Computed values

compound & case & method & remark & activation energy for reaction out of the adsorbed state from the Arrhenius equation at 250 °C [eV] & log10 of the rate constant from the adsorbed state in s⁻¹ at 250 °C & base-10 logarithm of the reverse rate coefficient in s⁻¹ at 250 °C & log10 of the reaction probability at 250 °C \\
\hline
amorphous SiO2 surface with an OH density of 4.1 nm⁻² & reaction [C4H9O3P]H* + HfCp2Me2 → [C4H9O3P]Hf(C5H5)2Me* + CH4 (HfCp2Me2 = bis(cyclopentadienyl)dimethylhafnium) at a full inhibitor layer of butylphosphonic acid (bound by BuPO3H2 + OH* → PC4H10O3* + H2O; 3.4 per nm²), surface cell area 1.45 nm², p = 10 Pa & transition-state theory on rev-vdW-DF2//r2SCAN+rVV10 & not checked against measurements; one patch of a glass that a learned potential made; the slab has a lower form; with estimated vibrations & 0.52 & 7.3 & -3.4 & -5.2 \\